DFT results

Task: estimate the rev-vdW-DF2 result for CH2CC/Cu(111).
Answer: shortest bond from adsorbate C to surface Cu 1.92 Å, longest C-C bond length within the adsorbate 1.41 Å and C-H bond length within the adsorbate 1.09 Å